[r²SCAN] Mn3Pd12Zn (#123): Mn 3d PDOS at EF (states/eV/Mn atom) = 0.21, Pd 4d PDOS at EF (states/eV/Pd atom) = 0.90, Zn 3d PDOS at EF (states/eV/Zn atom) = 0.012
[r²SCAN] K2MgPd3F12 (#12): Pd 4d PDOS at EF (states/eV/Pd atom) = 0.20, F 2p PDOS at EF (states/eV/F atom) = 0.036
[r²SCAN] LiPd4P2 (#65): Pd 4d PDOS at EF (states/eV/Pd atom) = 0.28, P 3p PDOS at EF (states/eV/P atom) = 0.38
[r²SCAN] La2Ni5Zn5 (#47): La 5d PDOS at EF (states/eV/La atom) = 0.88, La 4f PDOS at EF (states/eV/La atom) = 0.087, Ni 3d PDOS at EF (states/eV/Ni atom) = 0.55, Zn 3d PDOS at EF (states/eV/Zn atom) = 0.017
[r²SCAN] Pt3AuBe2 (P4/mmm): Pt 5d PDOS at EF (states/eV/Pt atom) = 0.25, Au 5d PDOS at EF (states/eV/Au atom) = 0.17
[r²SCAN] Hf5Co6Al (#71): Hf 5d PDOS at EF (states/eV/Hf atom) = 0.39, Co 3d PDOS at EF (states/eV/Co atom) = 0.15, Al 3p PDOS at EF (states/eV/Al atom) = 0.24
[r²SCAN] YZrGa (#139): Y 4d PDOS at EF (states/eV/Y atom) = 0.82, Zr 4d PDOS at EF (states/eV/Zr atom) = 1.18, Ga 4s PDOS at EF (states/eV/Ga atom) = 0.022, Ga 4p PDOS at EF (states/eV/Ga atom) = 0.25
[r²SCAN] CuIn2S4 (#227): Cu 3d PDOS at EF (states/eV/Cu atom) = 1.15, In 5s PDOS at EF (states/eV/In atom) = 0.003, In 5p PDOS at EF (states/eV/In atom) = 0.026, S 3p PDOS at EF (states/eV/S atom) = 0.77